Na₆PdI₈ in Fm3̄m, cubic by a learned potential, quasi-harmonic to first order, on a structure that the potential relaxed and DFT didn't => α$_{L}$ (directional avg., 300 K, ML potential) 33.5 10⁻⁶/K, Grüneisen parameter γ at 300 K (MLIP) 1.35, α$_{V}$ K$_{T}$ (300 K, ML potential) 1.61 MPa/K, a-axis CTE at 300 K (MLIP) 33.5 10⁻⁶/K, linear thermal expansivity parallel to b at T = 300 K (machine-learned force field) 33.5 10⁻⁶/K, linear thermal expansion coefficient α$_{c}$ at 300 K calculated with a machine learning interatomic potential 33.5 10⁻⁶/K
LaCeTeF$_{4}$ in P6$_{3}$mc by a learned potential, quasi-harmonic to first order, on a structure that the potential relaxed and DFT didn't => α$_{L}$ (directional avg., 300 K, ML potential) 13.1 10⁻⁶/K, average coefficient of linear thermal expansion between 300 and 1000 K from a machine-learned interatomic potential 14.0 10⁻⁶/K, Grüneisen parameter γ at 300 K (MLIP) 1.78, α$_{V}$ K$_{T}$ (300 K, ML potential) 3.83 MPa/K, a-axis CTE at 300 K (MLIP) 12.9 10⁻⁶/K, linear thermal expansivity parallel to b at T = 300 K (machine-learned force field) 12.9 10⁻⁶/K
Pb$_{6}$Mg$_{2}$Ge$_{11}$O$_{30}$ in P3 by a learned potential, quasi-harmonic to first order, on a structure that the potential relaxed and DFT didn't => α$_{L}$ (directional avg., 300 K, ML potential) 6.1 10⁻⁶/K, average coefficient of linear thermal expansion between 300 and 1000 K from a machine-learned interatomic potential 6.7 10⁻⁶/K, Grüneisen parameter γ at 300 K (MLIP) 0.22, α$_{V}$ K$_{T}$ (300 K, ML potential) 0.51 MPa/K, a-axis CTE at 300 K (MLIP) 5.7 10⁻⁶/K, linear thermal expansivity parallel to b at T = 300 K (machine-learned force field) 5.7 10⁻⁶/K
Nb$_{5}$Al$_{3}$B in P6$_{3}$/mcm by PET-OMAD, quasi-harmonic to first order, on a structure that the potential relaxed and DFT didn't => α$_{L}$ (directional avg., 300 K, ML potential) 5.7 10⁻⁶/K, average coefficient of linear thermal expansion between 300 and 1000 K from a machine-learned interatomic potential 6.4 10⁻⁶/K, Grüneisen parameter γ at 300 K (MLIP) 1.10, α$_{V}$ K$_{T}$ (300 K, ML potential) 2.55 MPa/K, a-axis CTE at 300 K (MLIP) 4.5 10⁻⁶/K, linear thermal expansivity parallel to b at T = 300 K (machine-learned force field) 4.5 10⁻⁶/K
BaU$_{2}$O$_{7}$ in I4$_{1}$/amd by PET-OMat, quasi-harmonic to first order (on a structure that the potential relaxed and DFT didn't) => α$_{L}$ (directional avg., 300 K, ML potential) 14.3 10⁻⁶/K, Grüneisen parameter γ at 300 K (MLIP) 1.31, a-axis CTE at 300 K (MLIP) 4.8 10⁻⁶/K, linear thermal expansivity parallel to b at T = 300 K (machine-learned force field) 4.8 10⁻⁶/K, linear thermal expansion coefficient α$_{c}$ at 300 K calculated with a machine learning interatomic potential 33.2 10⁻⁶/K
CrAsO$_{4}$ in Cmmm by PET-OMat, quasi-harmonic to first order (on a structure that the potential relaxed and DFT didn't) => α$_{L}$ (directional avg., 300 K, ML potential) 6.6 10⁻⁶/K, average coefficient of linear thermal expansion between 300 and 1000 K from a machine-learned interatomic potential 8.5 10⁻⁶/K, Grüneisen parameter γ at 300 K (MLIP) 1.24, a-axis CTE at 300 K (MLIP) 11.8 10⁻⁶/K, linear thermal expansivity parallel to b at T = 300 K (machine-learned force field) 3.7 10⁻⁶/K, linear thermal expansion coefficient α$_{c}$ at 300 K calculated with a machine learning interatomic potential 4.3 10⁻⁶/K
Cd$_{3}$AsI$_{3}$ in Pmm2 by a learned potential, quasi-harmonic to first order, on a structure that the potential relaxed and DFT didn't => α$_{L}$ (directional avg., 300 K, ML potential) 13.9 10⁻⁶/K, Grüneisen parameter γ at 300 K (MLIP) 0.75, α$_{V}$ K$_{T}$ (300 K, ML potential) 0.85 MPa/K, a-axis CTE at 300 K (MLIP) 7.1 10⁻⁶/K, linear thermal expansivity parallel to b at T = 300 K (machine-learned force field) 2.8 10⁻⁶/K, linear thermal expansion coefficient α$_{c}$ at 300 K calculated with a machine learning interatomic potential 31.9 10⁻⁶/K
PbCd4HfO8 in P2/m by PET-OMAD, quasi-harmonic to first order (on a structure that the potential relaxed and DFT didn't) => α$_{L}$ (directional avg., 300 K, ML potential) 12.6 10⁻⁶/K, average coefficient of linear thermal expansion between 300 and 1000 K from a machine-learned interatomic potential 13.8 10⁻⁶/K, Grüneisen parameter γ at 300 K (MLIP) 1.83
La$_{5}$Sb$_{3}$As in P6$_{3}$/mcm by PET-OMat, quasi-harmonic to first order (on a structure that the potential relaxed and DFT didn't) => α$_{L}$ (directional avg., 300 K, ML potential) 10.7 10⁻⁶/K, Grüneisen parameter γ at 300 K (MLIP) 1.23, a-axis CTE at 300 K (MLIP) 3.3 10⁻⁶/K, linear thermal expansivity parallel to b at T = 300 K (machine-learned force field) 3.3 10⁻⁶/K, linear thermal expansion coefficient α$_{c}$ at 300 K calculated with a machine learning interatomic potential 25.4 10⁻⁶/K
B1 BaSe by a learned potential, quasi-harmonic to first order, on a structure that the potential relaxed and DFT didn't => α$_{L}$ (directional avg., 300 K, ML potential) 12.1 10⁻⁶/K, average coefficient of linear thermal expansion between 300 and 1000 K from a machine-learned interatomic potential 12.3 10⁻⁶/K, Grüneisen parameter γ at 300 K (MLIP) 1.32, α$_{V}$ K$_{T}$ (300 K, ML potential) 1.50 MPa/K, a-axis CTE at 300 K (MLIP) 12.1 10⁻⁶/K, linear thermal expansivity parallel to b at T = 300 K (machine-learned force field) 12.1 10⁻⁶/K
BiPd$_{2}$O$_{4}$ in I4$_{1}$/a by a learned potential, quasi-harmonic to first order, on a structure that the potential relaxed and DFT didn't => α$_{L}$ (directional avg., 300 K, ML potential) 8.4 10⁻⁶/K, average coefficient of linear thermal expansion between 300 and 1000 K from a machine-learned interatomic potential 9.4 10⁻⁶/K, Grüneisen parameter γ at 300 K (MLIP) 1.45, α$_{V}$ K$_{T}$ (300 K, ML potential) 3.93 MPa/K, a-axis CTE at 300 K (MLIP) 8.2 10⁻⁶/K, linear thermal expansivity parallel to b at T = 300 K (machine-learned force field) 8.2 10⁻⁶/K